We ran rev-vdW-DF2 on C_S in free-standing monolayer 2H-WS2 under 2% biaxial tensile strain and found that its most stable charge with Fermi level in mid gap is 0.00 e. When W_Se in free-standing monolayer 2H-WSe2 is calculated with rev-vdW-DF2, the most stable charge with Fermi level in mid gap is 0.00 e. When As_S point defect in suspended monolayer 1T-ZrS2 is calculated with rev-vdW-DF2 (remark: a further charge may be stable), the most stable charge with Fermi level in mid gap is -1 e. When an adatom of Ti on free-standing monolayer 1T-PtSe2 is calculated with r²SCAN+rVV10, the most stable charge with Fermi level in mid gap is 0.00 e. We ran r²SCAN+rVV10 on Rh_Mo in free-standing monolayer 2H-MoTe2 and found that its most stable charge with Fermi level in mid gap is 0.00 e. We ran rev-vdW-DF2 on Cr_i (intralayer) in free-standing monolayer 2H-MoS2 and found that its most stable charge with Fermi level in mid gap is 0.00 e. We ran rev-vdW-DF2 on B_Se in free-standing monolayer 2H-MoSe2 and found that its most stable charge with Fermi level in mid gap is -1 e. When a single Hf atom adsorbed on a suspended h-BN monolayer is calculated with rev-vdW-DF2, the most stable charge with Fermi level in mid gap is 0.00 e. When an adatom of F on free-standing monolayer GaSe is calculated with dielectric-dependent range-separated hybrid r²SCAN, the most stable charge with Fermi level in mid gap is 0.00 e, the highest stable charge is 1 e and the lowest stable charge is -1 e. We ran rev-vdW-DF2 on C substituting for Te in free-standing monolayer GaTe and found that its most stable charge with Fermi level in mid gap is 0.00 e. When Hf interstitial within a freestanding 1T-HfSe2 monolayer is calculated with dielectric-dependent range-separated hybrid r²SCAN (remark: a further charge may be stable), the most stable charge with Fermi level in mid gap is 2 e, the highest stable charge is 2 e and the lowest stable charge is 0.00 e. We ran r²SCAN+rVV10 on Zn substituting for In in free-standing monolayer InSe and found that its most stable charge with Fermi level in mid gap is -1 e. When carbon substituting for selenium in a free-standing 2H Janus WSSe single layer is calculated with rev-vdW-DF2, the most stable charge with Fermi level in mid gap is 0.00 e. When Na adatom on freestanding monolayer 1T-HfS2 is calculated with HSE06 hybrid DFT, the most stable charge with Fermi level in mid gap is 1 e, the highest stable charge is 1 e and the lowest stable charge is 0.00 e. We ran r²SCAN+rVV10 on O2-substituted 1T-SnS2 single layer, O2 on the S sublattice, free-standing and found that its most stable charge with Fermi level in mid gap is 0.00 e. We ran rev-vdW-DF2 on Si substituting for Mo in free-standing monolayer MoSi2N4 and found that its most stable charge with Fermi level in mid gap is -1 e. We ran rev-vdW-DF2 on substitutional C at the N site in a freestanding β-ZrNCl monolayer (remark: a further charge may be stable) and found that its most stable charge with Fermi level in mid gap is -1 e. When H substituting for P in free-standing puckered monolayer black phosphorus is calculated with rev-vdW-DF2, the most stable charge with Fermi level in mid gap is 0.00 e. When Ge on Sn's site in free-standing monolayer 1T-SnSe2 is calculated with r²SCAN+rVV10 (remark: a further charge may be stable), the most stable charge with Fermi level in mid gap is 0.00 e.